DFT results

With HSE06 ΔSCF on r2SCAN+rVV10 geometries, we obtain for a C atom (in C4H12NO3Si; bonded to H, N, O and C) of the adsorbed product of the step O-SiH2(NEt2)* + O3 → O-SiH2(NEtCHMe-OOOH)* (earlier: SiH2(NEt2)2 binds at O-H and loses NEt2 as HNEt2) on OH-terminated α-cristobalite SiO2(101) bearing 4.9 single Si–OH groups per square nanometer (at a coverage of 0.61/nm²) (remark: its lab check passed, but had no case like this; the product may have lower forms) a BE(C 1s) relative to E_vac of the surface prior to adsorption (single-line experimental calibration) of 293.22 eV.

Calculations on a C atom (in C7H12NOZr; bonded to H, 2 C and Zr; one of 5 alike) of the adsorbed product of the step O-Zr(C5H5)(NMe2)2* + H2O → O-Zr(C5H5)(NMe2)(OH)* + HNMe2 (earlier: ZrCp(NMe2)3 binds at O-H and loses NMe2 as HNMe2) on (0001)-oriented hexagonal La2O3 with a hydroxylated surface carrying 10.0 OH sites per nm² (at a coverage of 0.83/nm²) with r2SCAN ΔSCF on r2SCAN+rVV10 geometries (remark: its lab check passed, but had no case like this; one of several forms of this termination; the surface is metastable, as it has a lower form; the product may have lower forms; a little less sure, as it converged slowly) yield a BE(C 1s) relative to E_vac of the surface prior to adsorption (single-line experimental calibration) of 288.12 eV.

Calculations on a C atom (bonded to H, 2 C and Zr; one of 5 alike) of intact adsorbed ZrCp(NMe2)3 on monoclinic HfO2(-111) fluorinated to 18.3 F atoms/nm² (at a coverage of 0.76/nm²) with PBEsol ΔSCF on r2SCAN+rVV10 geometries (remark: its lab check passed, but had no case like this; the surface is metastable, as it has a lower form; partly dissociated, with a bond stretched by over 18%; a bond of the surface opens) yield a BE(C 1s) relative to E_vac of the surface prior to adsorption (single-line experimental calibration) of 291.11 eV.

With r2SCAN ΔSCF on r2SCAN+rVV10 geometries, we obtain for a C atom (bonded to H and 2 C; one of 3 alike) of intact adsorbed NiCp2 on pristine CoSi2(111) terminated by a complete Si–Co–Si triple layer (at a coverage of 0.91/nm²) (remark: its lab check passed, but had no case like this; partly dissociated, with a bond stretched by over 18%) a C 1s core-level binding energy (CLBE, Fermi-level reference, aligned to one measured peak) of 283.76 eV.

With RPBE ΔSCF on r2SCAN+rVV10 geometries, we obtain for a C atom (bonded to H and 2 C, and to 3 Co of the surface) of intact adsorbed Pt(MeCp)Me3 on clean (0001) surface of cobalt (at a coverage of 1.19/nm²) (remark: its lab check passed, but had no case like this; at best metastable, as a reacted form is lower) a C 1s core-level binding energy (CLBE, Fermi-level reference, aligned to one measured peak) of 285.30 eV.

With PBEsol ΔSCF on r2SCAN+rVV10 geometries, we obtain for a C atom (bonded to 3 H, and to Al of the surface) of intact adsorbed InMe3 on AlN(0001) surface with three F atoms per four surface Al atoms (at a coverage of 1.00/nm²) (remark: its lab check passed, but had no case like this; the slab has an unscreened polarization field; partly dissociated, with a bond stretched by over 18%; the slab's own field lowers the top's lines by roughly 0.55 eV against the substrate's; at best metastable, as a reacted form is lower; a bond of the surface opens) a BE(C 1s) relative to E_vac of the surface prior to adsorption (single-line experimental calibration) of 289.46 eV.

With RPBE ΔSCF on r2SCAN+rVV10 geometries, we obtain for a C atom (in C4H10O3P; bonded to 3 H and C) of reacted BuPO3H2 (split into C4H10O3P (on Ti) and H (on Ti)) on clean TiN(100) surface (at a coverage of 0.56/nm²) (remark: its lab check passed, but had no case like this; other products may be lower; the hole is probably overscreened in this small cell; a charge-transfer final state, so the main line may lie higher) a C 1s core-level binding energy (CLBE, Fermi-level reference, aligned to one measured peak) of 286.15 eV.

Calculations on a C atom (bonded to 2 O, and to N of the surface) of intact adsorbed CO2 on clean GaN(10-10) surface (at a coverage of 1.01/nm²) with r2SCAN ΔSCF on r2SCAN+rVV10 geometries (remark: its lab check passed, but had no case like this; less sure, as electrons probably drifted into a level that the hole pulls down) yield a BE(C 1s) relative to E_vac of the surface prior to adsorption (single-line experimental calibration) of 293.72 eV.

With PBEsol ΔSCF on r2SCAN+rVV10 geometries, we obtain for a C atom (in C4H9O; bonded to 3 H and C; one of 3 alike) of the adsorbed product of the step OH* + tBuOH → OtBu* + H2O on TiO2(001) (anatase, hydroxylated, terminal OH at 4.7 nm⁻²) (at a coverage of 0.78/nm²) (remark: the real surface's full reconstruction is left out; the product may have lower forms) a BE(C 1s) relative to E_vac of the surface prior to adsorption (single-line experimental calibration) of 289.84 eV.

Calculations on a C atom (bonded to 5 Ti at 2.04 to 2.10 Å; 2.1 Å from the defect's centre; 1.9 Å into the electrode from the electrode's outer plane) at a Ti vacancy (in the electrode's outer plane) in a stack of amorphous HfO2 film with Ti3AlC(001) top and bottom electrodes with r2SCAN ΔSCF (remark: atoms' shifts narrowly missed their lab check; one small model of the interface; the stack's own moments are left out) yield a C 1s XPS peak position in binding energy (E_F = 0, calibrated to one measured peak) of 281.74 eV and a C 1s CLS vs. the average BE in the defect-free electrode interior of -0.36 eV.

With r2SCAN ΔSCF on r2SCAN+rVV10 geometries, we obtain for a C atom (in C2H5; bonded to 3 H and C) of reacted ZnEt2 (split into C2H5Zn (on Ru) and C2H5 (on Ru)) on (2×2)-O/Ru(0001) (0.25 ML, hcp hollow) (at a coverage of 0.57/nm²) (remark: its lab check passed, but had no case like this; other products may be lower) a C 1s core-level binding energy (CLBE, Fermi-level reference, aligned to one measured peak) of 284.37 eV.

With RPBE ΔSCF on r2SCAN+rVV10 geometries, we obtain for a C atom (bonded to 3 H and C; one of 2 alike) of intact adsorbed AlMe2(OiPr) on clean (110) surface of tungsten (at a coverage of 0.88/nm²) (remark: its lab check passed, but had no case like this; at best metastable, as a reacted form is lower) a C 1s core-level binding energy (CLBE, Fermi-level reference, aligned to one measured peak) of 284.81 eV.